First-principles data

orthorhombic NbNiPt2 (Pmmn) | r2SCAN meta-GGA | states at the Fermi level: 0.48 per eV per atom
Fe6AlSi (P4/mmm) | r2SCAN meta-GGA | states at the Fermi level: 0.62 per eV per atom
orthorhombic TmFe5P3 (Pnma) | r2SCAN meta-GGA | states at the Fermi level: 0.46 per eV per atom
monoclinic Tl3MnSb2Se6 (C2/m) | r²SCAN+rVV10 | states at the Fermi level: 0.37 per eV per atom